Calculations on Ba4Sr4Si3Ge (space group P-43m) with PBEsol+D3(BJ) (remark: doubtful: it includes the strain energy of another functional's geometry) yield an excess enthalpy over a mechanical mixture of F-43m BaSrSi and F-43m BaSrGe of -0.279 meV per atom.
With HSE06, we obtain for Ba4Sr4SiGe3 (space group P-43m) an excess enthalpy over a mechanical mixture of F-43m BaSrSi and F-43m BaSrGe of 0.063 meV per atom.
With TPSSh, we obtain for Ba2Sr2SiGe (space group P-4m2) (remark: doubtful: it includes the strain energy of another functional's geometry) an excess enthalpy over a mechanical mixture of F-43m BaSrSi and F-43m BaSrGe of -0.076 meV per atom.